crystal; symmetry; system; theory; remark; lattice thermal conductivity perpendicular to the c axis at room temperature [W/(m·K)]; lattice contribution to the thermal conductivity in the c direction at room temperature [W/(m·K)]
4H-SiC; P63mc; As on Si's site, 4H polytype, quasi-cubic (k) Si site, charge +1, no free-carrier scattering, 1e20 defects/cm³; r2SCAN + T-matrix and Boltzmann transport; "this method missed its lab check on dopants that give free carriers; the defect's scattering is probably a little low"; 238; 209